r2SCAN run on Ga5AlP6 (space group C222), carbon substituting for phosphorus (next to 4 Ga), 1 in 12 finished: unit-cell edge length a = 5.372 Å, b-axis lattice constant = 16.19 Å, c-axis lattice parameter = 5.384 Å, ⟨dNN⟩ (dopant site, 4-fold coordination) = 2.029 Å, volumetric strain based on volume per atom = -3.947 %